DFT results

DFT-PBEsol gives Ga2Te5 in No. 87 a compression modulus of 23 GPa.
rSCAN gives TiRu3 in No. 221 (keeping the TiCo3 lattice) a calculated VBM–CBM gap of 0.00 eV.
hybrid DFT (HSE06) gives RuW2N3 in No. 155 (remark: doubtful: it includes the strain energy of another functional's geometry) an E_f of 0.20 eV atom⁻¹.
DFT-PBEsol predicts that YAuZnAl2 in No. 107 has an ab-plane ρ × λ of 12.79 10⁻¹⁶ Ω m², a (ρλ)_c of 13.87 10⁻¹⁶ Ω m², a polycrystalline Poisson's ratio ν (Hill average) of 0.304, a polycrystalline longitudinal sound velocity of 4.714 km s⁻¹, a polycrystalline shear wave velocity of 2.503 km s⁻¹ and an elastic Debye temperature θD of 314.2 K.